Calculated properties

When Rh₅Sc (space group Cmmm) is calculated with r2SCAN, the width of hyperbolic range is 0.00 eV and the mean interband ε2 from 800 to 2500 nm is 72.
When GaNi₆Si (space group P4/mmm) is calculated with r2SCAN, the width of hyperbolic range is 0.00 eV and the mean interband ε2 from 800 to 2500 nm is 64.
We ran r2SCAN on La3RuAu2 (space group Cmmm) and found that its width of hyperbolic range is 0.00 eV and its mean interband ε2 from 800 to 2500 nm is 33.
When In₃Se (space group Imma) is calculated with r2SCAN+rVV10, the width of hyperbolic range is 0.00 eV and the mean interband ε2 from 800 to 2500 nm is 37.
We ran r2SCAN on Zr6AgO (space group P-1) and found that its width of hyperbolic range is 0.00 eV and its mean interband ε2 from 800 to 2500 nm is 40.
When Ag₄AlLi₄ (space group I4/mmm) is calculated with r2SCAN, the width of hyperbolic range is 0.00 eV and the mean interband ε2 from 800 to 2500 nm is 41.
We ran r2SCAN on Al₄Ca₂InPt₃ (space group P-4m2) and found that its width of hyperbolic range is 0.00 eV and its mean interband ε2 from 800 to 2500 nm is 35.
When La2IrAl3 (space group R-3m) is calculated with r2SCAN, the width of hyperbolic range is 0.00 eV and the mean interband ε2 from 800 to 2500 nm is 53.
We ran r2SCAN on CaPt₂SbSn (space group P2₁/m) and found that its width of hyperbolic range is 0.00 eV and its mean interband ε2 from 800 to 2500 nm is 27.
When AlAs₂Ni₇Sn₂ (space group I4/mmm) is calculated with r2SCAN, the width of hyperbolic range is 0.00 eV and the mean interband ε2 from 800 to 2500 nm is 44.
When Ga7Al3 (space group C2/m) is calculated with r2SCAN, the width of hyperbolic range is 0.00 eV and the mean interband ε2 from 800 to 2500 nm is 84.
We ran r2SCAN on CuRhSn₄ (space group I4/mcm) and found that its width of hyperbolic range is 0.00 eV and its mean interband ε2 from 800 to 2500 nm is 48.
We ran r2SCAN on Ba2RhIn (space group Amm2) and found that its width of hyperbolic range is 0.00 eV and its mean interband ε2 from 800 to 2500 nm is 25.
When In₃NiY₂ (space group Pmm2) is calculated with r2SCAN, the width of hyperbolic range is 0.00 eV and the mean interband ε2 from 800 to 2500 nm is 27.
We ran r2SCAN on OPtTi₃ (space group Cmcm) and found that its width of hyperbolic range is 0.00 eV and its mean interband ε2 from 800 to 2500 nm is 45.
We ran r2SCAN on Ag₂SrZn₁₀ (space group Fmmm) and found that its width of hyperbolic range is 0.00 eV and its mean interband ε2 from 800 to 2500 nm is 54.
We ran r2SCAN on Ga₄PdY (space group Cmcm) and found that its width of hyperbolic range is 0.00 eV and its mean interband ε2 from 800 to 2500 nm is 47.
We ran r2SCAN on LiThAlSi2 (space group I-4m2) and found that its width of hyperbolic range is 0.00 eV and its mean interband ε2 from 800 to 2500 nm is 38.
When Au₄Ca₂Ga₃Sc (space group P-4m2) is calculated with r2SCAN, the width of hyperbolic range is 0.00 eV and the mean interband ε2 from 800 to 2500 nm is 41.
When CuNi₂Y₂ (space group C2/c) is calculated with r2SCAN, the width of hyperbolic range is 0.00 eV and the mean interband ε2 from 800 to 2500 nm is 41.
When Ca₂Ga₄InPt₃ (space group P-4m2) is calculated with r2SCAN, the width of hyperbolic range is 0.00 eV and the mean interband ε2 from 800 to 2500 nm is 34.
We ran r2SCAN on Au₆CaZn₂ (space group P6/mmm) and found that its width of hyperbolic range is 0.00 eV and its mean interband ε2 from 800 to 2500 nm is 19.
We ran r2SCAN on Al₇Rh₅Sc₆ (space group P6₃/mcm) and found that its width of hyperbolic range is 0.00 eV and its mean interband ε2 from 800 to 2500 nm is 45.
When C₂Mg₃Ni₉P (space group P-3m1) is calculated with r2SCAN, the width of hyperbolic range is 0.00 eV and the mean interband ε2 from 800 to 2500 nm is 37.
When AuCu₁₂Ga₃ (space group P4/mmm) is calculated with r2SCAN, the width of hyperbolic range is 0.00 eV and the mean interband ε2 from 800 to 2500 nm is 32.
We ran r2SCAN on Mg2Zn3Al (space group R-3m) and found that its width of hyperbolic range is 0.00 eV and its mean interband ε2 from 800 to 2500 nm is 80.
We ran r2SCAN on N₃Ti₄Zn (space group P6₃/mmc) and found that its width of hyperbolic range is 0.00 eV and its mean interband ε2 from 800 to 2500 nm is 43.
When NiPtZr (space group Cmcm) is calculated with r2SCAN, the width of hyperbolic range is 0.00 eV and the mean interband ε2 from 800 to 2500 nm is 47.
When Au₂Pd₂Si₄Sr₃ (space group Immm) is calculated with r2SCAN, the width of hyperbolic range is 0.15 eV and the mean interband ε2 from 800 to 2500 nm is 27.
When KP₂Pd₂ (space group C2/m) is calculated with r2SCAN, the width of hyperbolic range is 0.78 eV and the mean interband ε2 from 800 to 2500 nm is 3.5.
When MoRhTi₂ (space group P4/mmm) is calculated with r2SCAN, the width of hyperbolic range is 0.00 eV and the mean interband ε2 from 800 to 2500 nm is 52.
We ran r2SCAN on Er₂Ni₂Pb (space group Cmmm) and found that its width of hyperbolic range is 0.00 eV and its mean interband ε2 from 800 to 2500 nm is 30.